DFT results

AlLi2RhS4 in P2_1/m
functional: DFT-r2SCAN
energy of formation: -0.94 eV/atom

BiClO2Sr in I4mm
functional: r²SCAN+rVV10
volume: 19.6 Å³/atom